Computed values

- GeSiC (space group P-3m1), V_C^{0}, cell size N_atoms = 24: DFT (r2SCAN) (remark: doubtful: the result may have an error that comes from the set-up or the analysis) average outward relaxation of the first-neighbor shell around the defect 0.168 angstrom
- La4AsPSe2 (space group C2): r²SCAN+SOC mean density of states in a window of roughly ±0.4 eV centred on EF 0.405 states/eV per atom
- Nb5Se4 (space group I4/m), (001) slab, thickness t = 6.8 Å: DFT-LDA vacuum work function 4.28 eV
- B2 NiAl (space group Pm-3m), Hf substituting for Al, 12.5% Hf: DFT (r2SCAN) mean density of states in a window of roughly ±0.4 eV centred on EF 0.474 states/eV per atom
- PdIn (space group C2/m), Hg_In (next to 5 In and 6 Pd), site fraction 1/15: GAM (remark: doubtful: it includes the strain energy of another functional's geometry) ΔE_sub 0.91 eV
- Pt3Pd2Zn4 (space group P-3m1), (10-10) slab, thickness t = 11.1 Å: r²SCAN+rVV10+SOC (remark: doubtful: it includes the strain energy of another functional's geometry) γ_surf 2.03 J/m^2
- ordered In0.5Al0.5Se (space group Pmn21): DFT (r2SCAN) orientationally averaged effective hole mass (harmonic average) 0.348 m₀
- MgCd3Se2Te2 (space group Cmm2), P_Te, site fraction 1/8: hybrid DFT (HSE06) calculated widest band gap in the vicinity of the Fermi level 1.595 eV, calculated E_LUMO − E_HOMO 0.000 eV
- La3Cu2Zn7 (space group C2/m): DFT (PBEsol) (remark: doubtful: it relaxed to a cell whose proportions differ from the given one's by over 8%) volume 18.2 Å^3/atom
- CdSnAsSb (space group R3m), In_Cd, site fraction 1/7: DFT (r2SCAN) mean density of states in a window of roughly ±0.4 eV centred on EF 0.138 states/eV per atom
- ordered In0.125Ga0.875Sb (space group Pmm2), Li_i^{0}, relative to the pure elements, supercell of 32 atoms: DFT (PBEsol) (remark: doubtful) formation energy E_f -0.31 eV
- Ti2CuAl3 (space group P63/mmc): DFT (PBEsol) total magnetic moment per atom 0.10 μB per atom